DFT results

SG4 gives CGeSn₂ (#12) (remark: doubtful: it includes the strain energy of another functional's geometry) a ΔH_mix relative to SnGe (C2/m) and SnC (C2/m) of 155.5 meV/atom. DFT (r2SCAN) gives C₃GeSn₄ (#8) (remark: doubtful: the cell and its end members may not have kept one structure) a ΔH_mix relative to SnGe (C2/m) and SnC (C2/m) of 161.7 meV/atom.